Simulation summary

Q: What does HSE06 on r2SCAN geometries give for F-43m 3C-SiC with Te impurities filling 3.7% of the Si sites (N_Te = 1.8×10²¹ cm⁻³) (neutral dopants in a periodic supercell, lattice constants fixed at the undoped r2SCAN values, -43m site symmetry, without SOC) (remark: not checked against measurements; another form is close in energy, and other methods may prefer it)?
A: The valence-band shift ΔEv relative to the undoped crystal, aligned at the host cores is -0.112 eV, the Bloch character retained by the valence band edge is 98 %, the Te character of the VBM is 1.0 %, the CBM energy of the doped crystal relative to the pristine CBM, after alignment at the host cores is -0.313 eV, the fraction of spectral weight preserved at the conduction band edge is 98 % and the Te contribution to the conduction band minimum is 13 %.

Task: estimate the TASK on r2SCAN geometries result for β-Ga2O3 (C2/m) with Br on 5.56% of the O sites (3.2×10²¹ cm⁻³) (periodic array of neutral dopants, site beside 3 Ga (1 of them tetrahedral), at the undoped r2SCAN lattice, no spin-orbit coupling) (remark: not checked against measurements; forms that distort the whole host were lower).
Answer: valence-band shift ΔEv relative to the undoped crystal, aligned at the host cores 0.285 eV, Bloch character retained by the valence band edge 62 %, Br character of the VBM 23 %, CBM energy of the doped crystal relative to the pristine CBM, after alignment at the host cores -0.136 eV, fraction of spectral weight preserved at the conduction band edge 90 % and Br contribution to the conduction band minimum 1.7 %

Task: estimate the HSE06 on r2SCAN geometries result for F-43m 3C-SiC with Ge impurities filling 3.12% of the Si sites (N_Ge = 1.5×10²¹ cm⁻³) (periodically doped with neutral impurities, r2SCAN cell parameters from before doping, excluding SOC) (remark: not checked against measurements).
Answer: valence-band shift ΔEv relative to the undoped crystal, aligned at the host cores 0.009 eV, Bloch character retained by the valence band edge 99 %, Ge character of the VBM 1.3 %, CBM energy of the doped crystal relative to the pristine CBM, after alignment at the host cores 0.019 eV, fraction of spectral weight preserved at the conduction band edge 99 % and Ge contribution to the conduction band minimum 2.4 %

Task: estimate the DFT (r2SCAN) result for heavily doped InAs (F-43m) with 3.12% substitution of In by Si ([Si] = 5.6×10²⁰ cm⁻³) (ordered neutral dopants, r2SCAN+rVV10 lattice parameters of the pristine host, spin-orbit coupling neglected) (remark: not checked against measurements).
Answer: valence-band shift ΔEv relative to the undoped crystal, aligned at the host cores -0.057 eV, Bloch character retained by the valence band edge 97 %, Si character of the VBM 0.3 %, CBM energy of the doped crystal relative to the pristine CBM, after alignment at the host cores -0.120 eV, fraction of spectral weight preserved at the conduction band edge 95 % and Si contribution to the conduction band minimum 2.1 %